Computed values

compound & space group & system & theory & remark & result \\
\hline
InAlPBi & P2221 & on the lattice of InAlPSb & GGA-PBEsol & - & theoretical band gap 0.0 eV \\
CuAlSiSe4 & I-4 & - & PET-MAD-S 1.6 (machine-learned potential) & - & elastic constant C44 39.49 GPa; Poisson's ratio (Hill average) 0.256; longitudinal speed of sound in a polycrystal 4.233 km/s; transverse speed of sound in a polycrystal 2.423 km/s; elastic Debye temperature 280.5 K \\
KScSe2 & P-3m1 & - & RPA@r2SCAN & - & formation energy -1.8 eV per atom \\
Nb₃Mo₃CuAl intermetallic & R3 & - & r²SCAN & doubtful & phonon-limited resistivity at 300 K 178 μΩ cm \\
LaLi₄Ag₂ intermetallic & I4/mmm & - & GGA-PBEsol & - & density of states within about 0.2 eV of the Fermi level 0.618 states/eV per atom; elastic constant C11 36.21 GPa; elastic constant C12 45.16 GPa; elastic constant C13 22.66 GPa; elastic constant C33 84.59 GPa; elastic constant C44 11.59 GPa \\
vanadium nickel silicide VNi₂Si₂ & I4/mmm & using the TaNi₂Si₂ cell parameters & HSE12s & without LO-TO splitting & highest zone-center phonon 561 cm⁻¹ \\
Mg₂La₃In intermetallic & Cmmm & - & optB88-vdW & - & density of states within about 0.2 eV of the Fermi level 1.062 states/eV per atom \\
ZrPd2In & Fm-3m & - & PET-OMAD-S (machine-learned potential) & - & volume 17 Å³ per atom \\
Nb₄Co₄Ga₂BiSb & I-4 & - & HSE & - & volume 16 Å³ per atom \\
cesium scandium telluride CsScTe₂ & P6₃/mmc & - & HSEsol & without LO-TO splitting & highest zone-center phonon 255 cm⁻¹ \\
WMoRuNi intermetallic & P-1 & - & PET-OMat-S (machine-learned potential) & - & volume 14 Å³ per atom \\
potassium mercury aluminum sulfide KHg₂AlS₄ & I222 & at 0.5 GPa & r²SCAN & - & lowest optical phonon at the zone centre (negative if imaginary) 38.67 cm⁻¹; mean electronic relative permittivity 5.035; long-wavelength refractive index (mean over directions) 2.244 \\
Ti₃Nb₂Zn intermetallic & Cmmm & - & MACE-MPA-0 (machine-learned potential) & doubtful: it relaxed to a cell whose proportions differ from the given one's by over 8%; without LO-TO splitting & highest zone-center phonon 204 cm⁻¹ \\
calcium lead bismuth antimonide Ca₃Pb₆BiSb₂ & C2/m & - & PET-OMat-S (machine-learned potential) & - & bulk modulus 34 GPa \\
ordered Cd₀.₂₅Hg₀.₇₅S₀.₇₅Te₀.₂₅ & Pmn2₁ & - & HSEsol & - & volume 27 Å³ per atom \\
rubidium gold hafnium sulfide Rb₂Au₂HfS₄ & C222 & - & PET-OMat-S (machine-learned potential) & - & volume 28 Å³ per atom \\